- RuSi [Pm-3m], Ar trapped at a vacancy of Ru, 8 Si and 6 Ru around the argon atom: DFT (r2SCAN) Ar vibrational energy ħω (lowest of three modes, frozen host lattice) 27 meV, ħω_2 of Ar in the frozen host (ω1 ≤ ω2 ≤ ω3) 27 meV, highest of the three localised-mode energies of argon (frozen host) 27 meV
- NTa [P-6m2], Ar trapped at a vacancy of Ta, 6 N and 8 Ta around the argon atom: DFT (r2SCAN) Ar vibrational energy ħω (lowest of three modes, frozen host lattice) 32 meV, ħω_2 of Ar in the frozen host (ω1 ≤ ω2 ≤ ω3) 32 meV, highest of the three localised-mode energies of argon (frozen host) 42 meV